Simulation summary

amorphous Si3N4 film surface with NH2 and NH site densities of 4.3 and 4.3 nm⁻², respectively, reaction [C5H7O2]* + Hf(OiPr)4 → OiPr* + [C5H7O2]Hf(OiPr)3 (Hf(OiPr)4 = tetraisopropoxohafnium) at a full inhibitor layer of acetylacetone (enol) (bound by Hacac + NH2* → C5H7O2* + NH3; 3.4 per nm²), surface cell area 1.16 nm² | r2SCAN+rVV10 (remark: not checked against measurements; from a constrained structure, not a true saddle; its edge-sharing tetrahedra may be unusually reactive; one patch of a glass that a learned potential made; the slab has a lower form) | E_TS relative to the separated reactants 4.15 eV
amorphous SiO2 with 4.1 OH/nm², reaction O-H* + HfCp2Cl2 → O-Hf(C5H5)2Cl* + HCl (HfCp2Cl2 = dichlorobis(cyclopentadienyl)hafnium), surface cell area 1.45 nm² | rev-vdW-DF2//r2SCAN+rVV10 (remark: r2SCAN+rVV10 missed its lab check on barriers; a lower path may exist; one patch of a glass that a learned potential made; the slab has a lower form) | E_TS relative to the separated reactants -0.29 eV
bare Ru(0001) surface, reaction HfCp(NMe2)3 → Hf(C5H5)(NMe2)2* + NMe2* (HfCp(NMe2)3 = (cyclopentadienyl)tris(dimethylamido)hafnium) at a full inhibitor layer of isopropanol (bound by iPrOH → C3H7O* + ½ H2; 3.8 per nm²), surface cell area 1.57 nm² | optB88-vdW//r2SCAN+rVV10 (remark: not checked against measurements; from a constrained structure, not a true saddle; the inhibitors move aside, over an unknown barrier) | E_TS relative to the separated reactants 1.99 eV | E_a from the adsorbed state 2.81 eV | increase in TS energy caused by the inhibitor, relative to the uninhibited surface, each at its best site 3.69 eV
amorphous Al2O3 with 7.2 OH per nm², reaction Mo(MeCp)(CO)2(NO) → Mo(MeCp)(CO)(NO)* + CO (Mo(MeCp)(CO)2(NO) = dicarbonyl(methylcyclopentadienyl)(nitrosyl)molybdenum) at a full inhibitor layer of bis(dimethylamino)dimethylsilane (bound by SiMe2(NMe2)2 + H* → SiC4H12N* + C2H7N; 1.8 per nm²), 1.11 nm² cell | r2SCAN+rVV10 (remark: not checked against measurements; an unconfirmed saddle; one patch of a glass that a learned potential made; the slab has a lower form) | E_TS relative to the separated reactants 1.35 eV | E_a from the adsorbed state 2.00 eV | increase in TS energy caused by the inhibitor, relative to the uninhibited surface, each at its best site 1.25 eV
bare W(110) surface, reaction HfCp(NMe2)3 → C11H22HfN3* + H* (by C-H scission; HfCp(NMe2)3 = (cyclopentadienyl)tris(dimethylamido)hafnium) at a full inhibitor layer of benzaldehyde (bound by benzaldehyde → C7H5O* + ½ H2; 2.0 per nm²), less one molecule per cell,, surface cell area 1.48 nm² | rev-vdW-DF2//r2SCAN+rVV10 (remark: not checked against measurements; an unconfirmed saddle) | E_TS relative to the separated reactants -1.55 eV | E_a from the adsorbed state 0.47 eV | increase in TS energy caused by the inhibitor, relative to the uninhibited surface, each at its best site 1.12 eV
bare Cu(111), reaction Hf(NMe2)4 → C8H23HfN4* + H* (by C-H scission; Hf(NMe2)4 = tetrakis(dimethylamido)hafnium) at a full inhibitor layer of pyridine (bound by pyridine → C5H4N* + ½ H2; 4.7 per nm²), less one molecule per cell,, 1.48 nm² cell | rev-vdW-DF2//r2SCAN+rVV10 (remark: not checked against measurements; from a constrained structure, not a true saddle) | E_TS relative to the separated reactants 0.65 eV | E_a from the adsorbed state 1.42 eV
amorphous TiO2 with 4.1 OH per nm², reaction O-[C5H13O2Si]* + MoO2Cl2 → O-MoOCl2(O[C5H13O2Si])* at a full inhibitor layer of trimethoxy(propyl)silane (bound by Si(nPr)(OMe)3 + H* → SiC5H13O2* + CH4O; 2.0 per nm²), 1.46 nm² cell | optB88-vdW//r2SCAN+rVV10 (remark: not checked against measurements; an unconfirmed saddle; one patch of a glass that a learned potential made) | E_TS relative to the separated reactants 0.48 eV | E_a from the adsorbed state 1.91 eV
amorphous HfO2 with 6.7 OH per nm², reaction O-[C6H11]* + MoCl5 → O-MoCl4* + [C6H11]Cl at a full inhibitor layer of 3-hexyne (bound by hexyne + H* → C6H11*; 2.5 per nm²), 1.19 nm² cell | rev-vdW-DF2//r2SCAN+rVV10 (remark: not checked against measurements; an unconfirmed saddle; one patch of a glass that a learned potential made) | E_TS relative to the separated reactants 0.65 eV
bare Mo(110) surface, reaction SiH3(NiPr2) → SiH3* + NiPr2* (SiH3(NiPr2) = (diisopropylamino)silane) at a full inhibitor layer of butanethiol (bound by BuSH → C4H9S* + ½ H2; 5.9 per nm²), less one molecule per cell,, surface cell area 1.54 nm² | r2SCAN+rVV10 (remark: not checked against measurements; from a constrained structure, not a true saddle; the inhibitors move aside, over an unknown barrier) | E_TS relative to the separated reactants 2.26 eV | E_a from the adsorbed state 2.67 eV | increase in TS energy caused by the inhibitor, relative to the uninhibited surface, each at its best site 5.00 eV
bare TiN(100), reaction MoF6 → MoF6* (between the inhibitors) at a full inhibitor layer of butanal (bound by butanal → C4H7O* + ½ H2; 5.6 per nm²), 1.78 nm² cell | r2SCAN+rVV10 (remark: not checked against measurements; the top may be a constrained point on the way into the layer) | E_TS relative to the separated reactants -0.70 eV
amorphous Si-O-C network in which 9% of the atoms are C and none are H (model stoichiometry Si42C10O64), reaction Si-O + HCl → Si-Cl + H-O of one molecule with one Si-O bond, local geometry of one 1.68 Å bond selected for low product-state energy: target Si linked to 3 O and 1 C, outgoing O to 2 Si with a bridging angle of 125° | r2SCAN+rVV10 (remark: barely checked against measurements; the glass is a bond-switching model; probably about 0.2 eV too low, to judge by coupled cluster on molecules) | relative TS energy ΔE_TS (w.r.t. the gas-phase reactant and guest-free glass) 0.22 eV | activation barrier ΔE‡ referenced to the molecule's most stable precursor state at the bond 0.71 eV